a free-standing (101) film of 8 cation layers cut from polar orthorhombic (Pca21) ZrO2, polar axis c, with 2 × (F⁻ added on the positive face and O replaced by F on the negative face) per 37 Å² cell / HSE06 on r²SCAN+rVV10 geometries (remark: not checked against measurements; includes the effect of the field from its faces' net charge; the bare film is only metastable) / reaction energy per pair of surface charges added to the bare film, consuming HF and releasing H₂O (negative = favorable) -2.806 eV